Calculated properties

α-cristobalite SiO$_2$(101) surface with a single-silanol density of 4.9 nm⁻², reaction O-MoCl4* + SiH4 → O-MoHCl3* + SiH3Cl (ligand swap with a co-reactant; following O-H* + MoCl5 → O-MoCl4* + HCl; the grafted Mo is bonded to one O of the surface), cell cross-section 1.63 nm² parallel to the surface by rev-vdW-DF2//r2SCAN+rVV10 (remark: not checked against measurements) => activation barrier (from the adsorbed state) 0.61 eV, transition-state energy (relative to the separated reactants) 0.50 eV, reverse barrier (from the adsorbed products) 0.71 eV, overall barrier (largest rise from any state to a later one, desorption included) 0.61 eV
clean Si(001)-2x1 with its in-plane lattice constant changed by +3.0%, reaction GeH4(g) → GeH3* + H* (dissociative adsorption) at the two atoms of one dimer (bare Si and bare Si), cell cross-section 2.51 nm² parallel to the surface by RPBE//r2SCAN+rVV10 (remark: r2SCAN+rVV10 missed its lab check on barriers) => activation barrier (from the adsorbed state) 0.15 eV, transition-state energy (relative to the separated reactants) 0.22 eV, reverse barrier 2.07 eV, overall barrier (largest rise from any state to a later one) 0.22 eV